First-principles data

low-density amorphous InGaZnO$_4$ (5.53 g/cm³), Zn atom (bonded to 4 O; to 5 O without the defect; 1.74 Å from the defect) at an O vacancy (charge 0; the missing O was bonded to 1 In, 1 Ga and 1 Zn; nearest metals Ga at 1.5 Å, Zn at 1.7 Å, In at 2.1 Å, Ga at 2.8 Å and Ga at 3.3 Å) / DFT-r2SCAN (remark: not checked against measurements; a learned potential made the glass; with the core hole its sign may differ) / initial-state ΔBE(Zn 1s) vs. the Zn mean in the defect-free film 0.61 eV / change in the atom's initial-state Zn 1s binding energy on introducing the defect 0.88 eV